DFT results

* VSi2 (F222), (010) surface: r2SCAN meta-GGA E_surf 2.18 J/m²
* MgPdAs (F-43m), (1 1 0) surface: DFT (PBEsol) E_surf 1.02 J/m²
* LiMoOBr2F3 (P-1), (1 -1 1) surface: r2SCAN+rVV10 (remark: perhaps lowered by a distortion) E_surf 0.12 J/m²
* Ra2PbTiO6 (Fm-3m), (3 3 1) surface: r2SCAN meta-GGA E_surf 0.90 J/m²
* Ta2NbB2 (P4/mbm), (3 0 1) surface: r2SCAN meta-GGA E_surf 3.39 J/m²
* CaLa2Si2S2 (R-3m), (01-18) surface: r2SCAN meta-GGA E_surf 0.70 J/m²
* Na4CaBi2 (I-42d), (1 0 2) surface: r2SCAN+rVV10 E_surf 0.33 J/m²
* LiThSb2 (I4/mmm), (001) surface: r2SCAN+rVV10 E_surf 0.91 J/m²
* m-Co4Al13 (C2/m), (2 0 -1) surface, NM calculation: r2SCAN meta-GGA E_surf 1.53 J/m²
* TiTa4N6 (P6322), (11-21) surface: r2SCAN meta-GGA E_surf 2.52 J/m²
* BiScTe3 (C2/c), (110) surface: r2SCAN+D4 E_surf 0.32 J/m²
* Ta3Os (Pm-3n), (2 1 1) surface: r2SCAN meta-GGA E_surf 3.23 J/m²
* LuZr2NbO8 (C2), (31-2) surface: r2SCAN meta-GGA E_surf 1.33 J/m²
* Cu4Zn5CoS10 (R3m), (0001) surface: r2SCAN meta-GGA E_surf 0.42 J/m²
* silica (Cc), (1 1 0) surface: DFT (PBEsol) (remark: may be polar) E_surf 1.90 J/m²; vs measured: SiO2 (amorphous): mean surface energy = 0.259 J/m² (296 K, heat of solution)
* Ag3Au3Ge10P12 (R3m), (40-41) surface: r2SCAN+rVV10 (remark: may be polar) E_surf 1.04 J/m²